DFT results

| crystal | space group | system | functional | remark | defect formation energy [eV] |
|---|---|---|---|---|---|
| AlN (aluminum nitride) | - | neutral aluminum vacancy defect (Vac_Al), under +2.4% of biaxial strain in the (0001) plane, 48-atom cell, N-rich | PBE+D3 | doubtful: it includes the strain energy of another functional's geometry | 5.99 |
| ordered Zr0.25Ti0.75N | Pm-3m, No. 221 | neutral zirconium vacancy defect (Vac_Zr), 32-atom cell, from the pure elements | PBEsol | - | 4.10 |
| CaScPt4 | F-43m | neutral Ca-on-Sc antisite, 24-atom cell, from the pure elements | SCAN | doubtful: it includes the strain energy of another functional's geometry | 0.00 |
| ordered GaTe0.25Se0.75 | P3m1, No. 156 | neutral tellurium vacancy defect (Vac_Te), 32-atom cell, from the pure elements | PBE+D3(BJ) | - | 1.92 |
| Al1 Ga3 In2 N6 | Pm, No. 6 | neutral gallium vacancy defect (Vac_Ga) (site 2 of 3), 24-atom cell, from the pure elements | PET-OMat-S (machine-learned potential) | - | 6.47 |
| Ga1 In1 N4 Sc2 | R-3m, No. 166 | neutral scandium vacancy defect (Vac_Sc), 32-atom cell, from the pure elements | PBEsol | - | 8.98 |
| Pb1 S2 Zn1 | P63mc, No. 186 | neutral lead vacancy defect (Vac_Pb), 32-atom cell, from the pure elements | r2SCAN+rVV10 | doubtful: it includes the strain energy of another functional's geometry | 3.17 |
| Al8 Mo1 Ti3 | Amm2, No. 38 | neutral titanium vacancy defect (Vac_Ti) (site 3 of 3), 36-atom cell, from the pure elements | PET-OMat-S (machine-learned potential) | - | 1.46 |
| Al2 Ni1 | P-3m1, No. 164 | neutral hydrogen interstitial defect (H_i), 27-atom cell, Ni-rich | MACE-MPA-0 (machine-learned potential) | - | 0.35 |
| cubic Laves phase ZrW2 | - | neutral tungsten vacancy defect (Vac_W), 24-atom cell, W-rich | PBE | - | 4.09 |
| Zr2CN | P4/mmm | neutral Zr vacancy (next to 2 C and 4 N), 32-atom cell, from the pure elements | r2SCAN | - | 4.92 |
| C15 CaPt2 | Fd-3m | neutral Pt vacancy, 24-atom cell, Ca-rich | PBEsol | doubtful: it includes the strain energy of another functional's geometry | 1.23 |
| C1 Ga4 | R-3m, No. 166 | neutral lithium interstitial defect (Li_i), 30-atom cell, Ga-rich | PBEsol | doubtful: it includes the strain energy of another functional's geometry | -1.18 |
| CsI (cesium iodide) | Fm-3m, No. 225 | neutral cesium vacancy defect (Vac_Cs), 32-atom cell, Cs-rich | MACE-MPA-0 (machine-learned potential) | - | 2.24 |
| I1 Si2 Y3 | P-3m1, No. 164 | neutral silicon self-interstitial (Si_i), 24-atom cell, from the pure elements | PBEsol | - | 0.10 |
| Al1 Ga1 In2 O6 | P-6m2, No. 187 | neutral oxygen self-interstitial (O_i), 30-atom cell, from the pure elements | PBEsol | - | 1.80 |